Calculated properties

LaScO3 (I4/mcm) by MACE-MPA-0+D3(BJ) (machine-learned potential) => formation energy -3.73 eV/atom
AlPtTiW (P4mm) by PBE => formation energy -0.45 eV/atom
o-HfO$_2$ (Pca2$_1$) by PBE (remark: doubtful: it includes the strain energy of another functional's geometry) => formation energy -3.60 eV/atom [measured: HfO2 (phase not stated): formation enthalpy = -1113.5 kJ/mol (298 K)]
W2In2PGe (Amm2) by PBE+D3(BJ) => formation energy 0.08 eV/atom
Ni$_5$Pt (Pmmm) by PBE => formation energy -0.02 eV/atom
NbTi$_3$ (Amm2) by rev-vdW-DF2 (remark: doubtful: it relaxed to a cell whose proportions differ from the given one's by over 8%) => formation energy 0.04 eV/atom
BaLu$_2$Zr (P$\bar{6}$m2) by PBEsol => formation energy 0.22 eV/atom
CaIrO$_2$S (P4/mmm) by PBE => formation energy -1.08 eV/atom
B$_2$Fe$_3$Pt (Fmm2) by PBEsol => formation energy -0.25 eV/atom
MoO$_6$Te (P4/mmm) by LAK (remark: doubtful: it includes the strain energy of another functional's geometry) => formation energy -1.51 eV/atom
HgIPSr (Pmm2) by MACE-MPA-0 (machine-learned potential) => formation energy -0.75 eV/atom
HfN$_2$Ti (C2) by r2SCAN (remark: doubtful: it includes the strain energy of another functional's geometry) => formation energy -1.89 eV/atom